crystal  system  functional  d(Sc–Br) for the bond broken by the reaction [Å]  Mayer bond order of the Sc–Br bond broken in the reaction  d(Al–H) for the bond broken by the reaction [Å]  Mayer bond order of the Al–H bond broken in the reaction  Sc–H separation for the bond created by the reaction [Å]  Sc–H Mayer BO (bond made in the reaction)
gas-phase ScH₂Br···AlH₃ adduct formed prior to ligand exchange to ScH₃ and AlH₂Br  S = 0  ωB97X-D3(BJ)  2.42  1.07  1.72  0.50  1.97  0.46